When Si: silicon with 1 C and 2 N added, and 1 Si removed, structure 8cfaab is calculated with PBEsol, the energy relative to the starting structure is 0.71 eV.